Simulation summary

HISS gives In vacancy with added H near the amorphous HfO<sub>2</sub>/amorphous In<sub>2</sub>O<sub>3</sub> interface (0.8 Å into the amorphous In2O3 from interface 1) (remark: one site in one model; a metastable level in HSE06; the same calculation in HSE06 missed its lab check) a Fermi level above the amorphous In<sub>2</sub>O<sub>3</sub> VBM at which charge states +1 and 0 have equal formation energy of 1.36 eV, a Fermi level above the amorphous In<sub>2</sub>O<sub>3</sub> VBM at which charge states 0 and -1 have equal formation energy of 1.96 eV and a Fermi level above the amorphous In<sub>2</sub>O<sub>3</sub> VBM at which charge states -1 and -2 have equal formation energy of 1.50 eV.